Computed values

the TaB/Ge(111) interface was studied in DFT (r2SCAN), where its interface energy equals 1.66 J/m². Within DFT (r2SCAN), the CoSi2/GaAs(110) interface is found to have an interface energy of 1.46 J/m². Within DFT (r2SCAN), Mo3Si on InAs(001) is found to have an interface energy of 1.70 J/m². the Rh/CdS(10-10) interface was studied in DFT (r2SCAN), where its interface energy equals 1.03 J/m². Within DFT (r2SCAN), the Na/4H-SiC(000-1) interface is found to have an interface energy of 1.91 J/m². Pt2Si on AlGaN2(0001) was studied in DFT (r2SCAN), where its interface energy equals 1.63 J/m². NiAs2 on β-Ga2O3(010) was studied in DFT (r2SCAN), where its interface energy equals 2.01 J/m². NbGe2 on AlN(0001) was studied in DFT (r2SCAN), where its interface energy equals 2.49 J/m². LaPt5 on AlGaAs2(110) was studied in DFT (r2SCAN), where its interface energy equals 0.41 J/m². Within DFT (r2SCAN), Tm on GaAs(001) is found to have an interface energy of -3.65 J/m². the ZrBi/AlN(0001) interface was studied in DFT (r2SCAN), where its interface energy equals 1.78 J/m². the LaPd5/GaN(000-1) interface was studied in DFT (r2SCAN), where its interface energy equals 0.88 J/m². Within DFT (r2SCAN), the Mo2B/β-Ga2O3(-201) interface is found to have an interface energy of 1.08 J/m². Within DFT (r2SCAN), Ru2Si on Si(001) is found to have an interface energy of 0.04 J/m². the IrGe/Ge(111) interface was studied in DFT (r2SCAN), where its interface energy equals 0.49 J/m². Within DFT (r2SCAN), the Hf2Si/Si(100) interface is found to have an interface energy of 1.19 J/m².